Simulation summary

Calculations on MgGeN2 (space group Cm) with r2SCAN + SOC yield a VB spin splitting of 0.00 meV and a conduction band spin-splitting energy of 0.00 meV.
With r2SCAN + SOC, we obtain for Fr2SnI6 (space group Fm-3m) a VB spin splitting of 0.00 meV, a spin-splitting coefficient αVB of 0.00 eV Å, a conduction band spin-splitting energy of 0.00 meV and a k-linear conduction-band spin-splitting coefficient of 0.00 eV Å.
Calculations on Li2WO3(TeO3) (space group P21/c) with r2SCAN + SOC yield a VB spin splitting of 0.00 meV, a spin-splitting coefficient αVB of 0.00 eV Å, a conduction band spin-splitting energy of 0.00 meV and a k-linear conduction-band spin-splitting coefficient of 0.00 eV Å.
Calculations on Li3Mg2SbS6 (space group C2/m) with r2SCAN + SOC yield a VB spin splitting of 0.00 meV, a spin-splitting coefficient αVB of 0.00 eV Å, a conduction band spin-splitting energy of 0.00 meV and a k-linear conduction-band spin-splitting coefficient of 0.00 eV Å.
Calculations on Li5Ca9(BO3)7F2 (space group P1) with r2SCAN + SOC yield a VB spin splitting of 0.00 meV and a conduction band spin-splitting energy of 0.00 meV.
With r2SCAN + SOC, we obtain for Rb2CdGeBr6 (space group R-3) a VB spin splitting of 0.00 meV, a spin-splitting coefficient αVB of 0.00 eV Å, a conduction band spin-splitting energy of 0.00 meV and a k-linear conduction-band spin-splitting coefficient of 0.00 eV Å.
With r2SCAN + SOC, we obtain for La3CuSiS7 (space group P63) a VB spin splitting of 26 meV and a conduction band spin-splitting energy of 0.00 meV.
Calculations on KY(BH4)4 (space group Cmcm) with r2SCAN + SOC yield a VB spin splitting of 0.00 meV, a spin-splitting coefficient αVB of 0.00 eV Å, a conduction band spin-splitting energy of 0.00 meV and a k-linear conduction-band spin-splitting coefficient of 0.00 eV Å.